Calculated properties

| Formula | Symmetry | System | Theory | Cell volume per atom [A^3/atom] |
|---|---|---|---|---|
| Ta₃NbMo₂ | I4/mmm | I4/mmm ordering, 67% unlike pairs | TM | 17.0 |